Calculated properties

GaScTe3 (space group P3m1) | PBE+D3(BJ) (remark: without LO-TO splitting) | maximum zone-center phonon frequency (no LO-TO splitting): 298 cm^-1